Mo in place of one Ti atom 0.8 Å below the Si/Ti-terminated TiSi(210) surface, axes b < c < a by rev-vdW-DF2 → height of Mo above the clean surface's top atoms -0.94 Å, displacement of Mo from the lattice site 0.11 Å, distance from Mo to the nearest Si 2.44 Å, distance from Mo to the nearest Ti 3.10 Å, Bader charge of Mo 0.17 e, largest displacement of a host atom 0.08 Å